Computed values

According to MACE-MPA-0+D3(BJ) (machine-learned potential), a neutral O interstitial in Th2SiGeO8 (space group I-4m2) (48-atom cell, from the pure elements) has a formation energy of 1.38 eV.